crystal & system & functional & remark & energy (enthalpy) relative to AbBcA BaCcB stacking [meV per unit cell] & vdW gap d$_{vdW}$ (atomic plane to atomic plane) [angstrom] \\
\hline
a bilayer of α-In2Se3 (fourfold side up) on α-In2Se3 (fourfold side down) in AbBcA AcBbA stacking & under a vertical pressure of 2 GPa, sites lettered from the bottom, anions in capitals & LDA & not checked against measurements; a layer's own planes slip at some shifts, so it may keep its form only by symmetry & 250.50 & 3.400 \\